- Ru self-diffusion along the coincidence interface of Ru(0001) with Al-terminated α-Al2O3(0001), 3:1 lattice match, 30° rotation, strains of -1.6% and -1.6% in Al2O3: r²SCAN (remark: this method missed its lab check; an idealized interface; the cell's two interfaces act on each other across the thin layer) migration barrier of the Ru self-interstitial (along [2-1-10]) 1.51 eV, migration barrier of the Ru self-interstitial (along [01-10]) 1.51 eV